Crystal  Case  Functional  Remark  Energy change on adsorption of the intact molecule (negative if bound) [eV]
amorphous SiO2 with 4.1 OH/nm²  Hf(NO3)4 adsorbed on a full inhibitor layer of bis(dimethylamino)dimethylsilane (bound by SiMe2(NMe2)2 + H* → SiC4H12N* + C2H7N; 2.1 per nm²), cell footprint 1.45 nm²  r2SCAN+rVV10  not checked against measurements; one patch of a glass that a learned potential made; the slab has a lower form  -0.55
Ru (0001), bare  bis(2,4-dimethylpentadienyl)ruthenium adsorbed on a full inhibitor layer of butanethiol (bound by BuSH → C4H9S* + ½ H2; 5.7 per nm²), cell footprint 1.57 nm²  r2SCAN+rVV10  not checked against measurements  -0.55
amorphous Si3N4, surface groups: 4.3 NH2/nm² + 4.3 NH/nm²  MoO2Br2 adsorbed on a full inhibitor layer of acetylacetone (enol) (bound by Hacac + NH2* → C5H7O2* + NH3; 3.4 per nm²), cell footprint 1.16 nm²  rev-vdW-DF2//r2SCAN+rVV10  not checked against measurements; one patch of a glass that a learned potential made; the slab has a lower form  -0.82